1. VZrInAl (P4mm): HSE06 calculated bandgap 0.0 eV
2. Ca2CrRh3 (R-3m): r2SCAN (remark: doubtful: it includes the strain energy of another functional's geometry) enthalpy of formation -0.3 eV/atom
3. ZrTi₃S₈ (P2/m): TASK calculated bandgap 0.6 eV
4. Ag3AuCd2O8 (P-1): evGW0@r2SCAN calculated direct band gap 2.244 eV